Computed values

## CdZn3Se3Te (space group R3m), neutral Zn-on-Te antisite, 32-atom cell
EV93 results
net spin moment of the cell: 2.001 μB
largest spin moment on one atom: 0.217 μB